- cubic Ba2ZrTiO6 (Fm-3m, cubic), pressurized to 5 GPa: PBE electron band mass 0.62 m_e
- rhombohedral In4AlP3As2 (R3m, rhombohedral), biaxial ε∥ = -2.4%, (0001) plane: GFN1-xTB (tight binding) volume 25 A^3/atom